Calculated properties

Compound, Theory, Remark, Result
amorphous Zr73Ta20Fe7, r2SCAN, a learned potential made the glass; some cells are partly ordered, harmonic vibrational heat capacity per unit mass at 500 K 0.231 J g⁻¹ K⁻¹; harmonic vibrational heat capacity per unit mass at 600 K 0.232 J g⁻¹ K⁻¹
amorphous Ge23Se53S24, r2SCAN+rVV10, a learned potential made the glass, density d 3.68 g/cm³
amorphous Sb9As7Se84, r2SCAN+rVV10, a learned potential made the glass, density d 4.45 g/cm³
amorphous 47.9MgO–22.7Al2O3–29.4HfO2 (mol%), r2SCAN+rVV10, a learned potential made the glass, "κ_min (Cahill-Pohl, 300 K) 1.2 W m-1 K-1; high-temperature amorphous limit of thermal conductivity (Cahill–Pohl) 1.4 W m-1 K-1; longitudinal acoustic (LA) sound velocity v_LA 6.10 km/s; shear wave speed 3.28 km/s"